Compound & Space group & System & Method & Remark & Energy relative to the P63mc structure [meV/atom] \\
\hline
wurtzite magnesium sulphide & P6$_3$mc & started as wurtzite & r2SCAN+D3(BJ) & - & -6.78 \\
δ-tungsten mononitride & - & - & PET-OMat-S (machine-learned potential) & - & 66.84 \\
SnS2 & I-42d & - & PET-MAD-S 1.6+D3(BJ) (machine-learned potential) & - & 103.4 \\
zinc-blende ZnS & F-43m & - & LDA & doubtful: it includes the strain energy of another functional's geometry & -1.19 \\